| crystal | case | theory | remark | unit-cell edge length a [Å] | unit cell parameter b [Å] | c-axis lattice constant [Å] | unit-cell volume per formula unit (V/Z) [Å3] | maximum deviation of the cell angles from 90° [deg] |
|---|---|---|---|---|---|---|---|---|
| rock-salt SrO with 1 Mg for Sr in 16 formula units | stress-free, space group R3m, pseudocubic axes a ≤ b ≤ c | r²SCAN+rVV10 | not checked against measurements | 5.110 | 5.110 | 5.110 | 33.35 | 0.1 |